At the r²SCAN level, Sr2BaBN3 (space group P4/mmm) (remark: doubtful: two programs disagree under PBEsol) shows a min. optical phonon freq. at Γ (imag. as negative) of 61.16 cm-1.
At the EAM (force field) level, tetragonal TiCuAl2 (space group P4/mmm) (remark: doubtful: it relaxed to a cell whose proportions differ from the given one's by over 8%) shows a min. optical phonon freq. at Γ (imag. as negative) of 138.4 cm-1.
According to r²SCAN, rhombohedral BaMgC2O6 (space group R-3) has a min. optical phonon freq. at Γ (imag. as negative) of 54.80 cm-1.
At the PBEsol level, tetragonal LaCoAl5 (space group P4/mmm) (at 6 GPa) shows a min. optical phonon freq. at Γ (imag. as negative) of 152.0 cm-1.
According to SevenNet-0 (machine-learned potential), tetragonal ScIn2Al (space group I-4m2) has a min. optical phonon freq. at Γ (imag. as negative) of 70.75 cm-1.
At the rVV10 level, trigonal TaVCSe2 (space group P3m1) (cell parameters taken from TaNbCSe2) shows a min. optical phonon freq. at Γ (imag. as negative) of 93.75 cm-1.
According to rev-vdW-DF2, tetragonal LaPtGe2Si (space group I4mm) has a min. optical phonon freq. at Γ (imag. as negative) of 83.32 cm-1.
At the MACE-MPA-0 (machine-learned potential) level, orthorhombic Mg3RhGa2 (space group Immm) (uniaxially strained by +2% along [100], zero transverse strain) (remark: doubtful: it relaxed to a cell whose proportions differ from the given one's by over 8%) shows a min. optical phonon freq. at Γ (imag. as negative) of 70.20 cm-1.
According to r²SCAN, trigonal Mg3Cd3Se5Te (space group P3m1) (-1.6% uniaxial deformation along [0001]) has a min. optical phonon freq. at Γ (imag. as negative) of 21.87 cm-1.
According to HSE06, D03 Fe3Ga (remark: doubtful) has a min. optical phonon freq. at Γ (imag. as negative) of 192.4 cm-1.
According to r²SCAN, tetragonal TlGa2AlAs4 (space group I-42m) has a min. optical phonon freq. at Γ (imag. as negative) of 57.61 cm-1.
According to PET-OMAD-S (machine-learned potential), RbIrS2 (space group R3m) (on the lattice of CsIrS2) has a min. optical phonon freq. at Γ (imag. as negative) of 64.57 cm-1.
At the PBEsol level, monoclinic Au2ZnSnSTe3 (space group Cm) shows a min. optical phonon freq. at Γ (imag. as negative) of 17.40 cm-1.
At the HSE06 level, Hf2Zr2C (space group P-3m1) shows a min. optical phonon freq. at Γ (imag. as negative) of 58.38 cm-1.
At the HSE06 level, cubic Rb2CdF6 (space group Fm-3m) shows a min. optical phonon freq. at Γ (imag. as negative) of -273.9 cm-1.
At the MACE-MPA-0 (machine-learned potential) level, monoclinic In3GaP2Sb2 (space group Cm) (at 2 GPa) shows a min. optical phonon freq. at Γ (imag. as negative) of 39.88 cm-1.